{"formula": "hydrogen interstitial (H_i) in amorphous In-Si oxide with In:Si = 5:1", "case": "155-atom sample no. 1, Fermi level at the conduction band minimum, against ½H2", "xc": "DD-PBE0", "remark": "a learned potential made the glass; not checked against measurements", "formation energy at the most stable site in charge state +1 [eV]": -0.86, "formation energy at the most stable site in charge state -1 (hydride only at charge -1) [eV]": 0.13}
{"formula": "interstitial H in amorphous In-Sn-Zn-O with an In:Sn:Zn atomic ratio of 4:1:1", "case": "150-atom sample no. 1, Fermi level at the conduction band minimum, against ½H2", "xc": "DD-PBE0", "remark": "a learned potential made the glass; not checked against measurements", "formation energy at the most stable site in charge state +1 [eV]": -1.14, "formation energy at the most stable site in charge state -1 (hydride only at charge -1) [eV]": 0.66}
{"formula": "interstitial H in amorphous In-Ga-Sn oxide (In:Ga:Sn = 4:1:1)", "case": "mean over samples, Fermi level at the conduction band minimum, against ½H2", "xc": "HISS", "remark": "a learned potential made the glass; not checked against measurements", "formation energy at the most stable site in charge state +1 [eV]": -1.30, "formation energy at the most stable site in charge state -1 (hydride only at charge -1) [eV]": 0.64}
{"formula": "interstitial H in amorphous Sn-Zn oxide (Sn:Zn = 1:2)", "case": "154-atom sample no. 5, Fermi level at the conduction band minimum, against ½H2", "xc": "DFT-r2SCAN", "remark": "a learned potential made the glass; not checked against measurements; includes a lasting rearrangement of the glass", "energy of formation at the most favourable site as a hydroxyl group with two neighbouring trapped electrons (charge -1) [eV]": -0.64}
{"formula": "an O vacancy in amorphous In-Zn oxide (In:Zn = 1:1)", "case": "162-atom sample no. 3, Fermi level at the conduction band minimum, against ½O2", "xc": "DFT-r2SCAN", "remark": "a learned potential made the glass; not checked against measurements", "formation energy at the most stable site in charge state +2 [eV]": 1.12}
{"formula": "interstitial H in amorphous In-Hf-Zn-O with an In:Hf:Zn atomic ratio of 3:1:2", "case": "145-atom sample no. 2, Fermi level at the conduction band minimum, against ½H2", "xc": "DFT-r2SCAN", "remark": "a learned potential made the glass; not checked against measurements; the trap may ionise in a larger cell", "energy of formation at the most favourable site as a hydroxyl group with two neighbouring trapped electrons (charge -1) [eV]": 0.76}
{"formula": "an O vacancy in amorphous InGaZnO4 of low density (4.75 g/cm³)", "case": "168-atom sample no. 7, Fermi level at the conduction band minimum, against ½O2", "xc": "HSE06 (relaxed in HSE06)", "remark": "a learned potential made the glass; not checked against measurements", "formation energy at the most stable site in charge state 0 [eV]": 2.21}
{"formula": "interstitial H in amorphous In-Al-Zn-O with an In:Al:Zn atomic ratio of 3:1:2", "case": "154-atom sample no. 4, Fermi level at the conduction band minimum, against ½H2", "xc": "DFT-r2SCAN", "remark": "a learned potential made the glass; not checked against measurements", "formation energy at the most stable site in charge state +1 [eV]": -1.39, "formation energy at the most stable site in charge state -1 (hydride only at charge -1) [eV]": 0.85}
{"formula": "hydrogen interstitial (H_i) in amorphous In-Ge oxide with In:Ge = 5:1", "case": "155-atom sample no. 5, Fermi level at the conduction band minimum, against ½H2", "xc": "DD-PBE0", "remark": "a learned potential made the glass; not checked against measurements", "formation energy at the most stable site in charge state +1 [eV]": -1.13, "formation energy at the most stable site in charge state -1 (hydride only at charge -1) [eV]": 0.54}
{"formula": "interstitial H in amorphous In2O3 (in cells of 150 atoms)", "case": "150-atom sample no. 5, Fermi level at the conduction band minimum, against ½H2", "xc": "HSE06 (relaxed in HSE06)", "remark": "a learned potential made the glass; not checked against measurements", "formation energy at the most stable site in charge state +1 [eV]": -1.51, "formation energy at the most stable site in charge state -1 (hydride only at charge -1) [eV]": 1.54, "energy of formation at the most favourable site as a hydroxyl group with two neighbouring trapped electrons (charge -1) [eV]": 1.16}
{"formula": "interstitial H in amorphous In-Sn-Zn-O with an In:Sn:Zn atomic ratio of 1:1:1", "case": "150-atom sample no. 2, Fermi level at the conduction band minimum, against ½H2", "xc": "DFT-HSE06", "remark": "a learned potential made the glass; not checked against measurements", "formation energy at the most stable site in charge state +1 [eV]": -1.63, "formation energy at the most stable site in charge state -1 (hydride only at charge -1) [eV]": 0.87}
{"formula": "hydrogen interstitial (H_i) in amorphous In-Mg oxide with In:Mg = 5:1", "case": "145-atom sample no. 4, Fermi level at the conduction band minimum, against ½H2", "xc": "DFT-HSE06", "remark": "a learned potential made the glass; not checked against measurements; includes a lasting rearrangement of the glass", "energy of formation at the most favourable site as a hydroxyl group with two neighbouring trapped electrons (charge -1) [eV]": 0.38}